Simulation summary

compound & space group & theory & CBM effective mass [m_e] \\
\hline
KLi3H8N4 & I-4, no. 82 & DFT-PBEsol & 0.56 \\